Simulation summary

HSE run on rutile SnO2 (space group P42/mnm) finished: calculated direct band gap = 2.927 eV; vs observed: band gap = 3.7 eV (rutile, 0 K)
r²SCAN run on tin telluride (space group F-43m, no. 216) finished: E − E(I4/mmm) = 256.1 meV/atom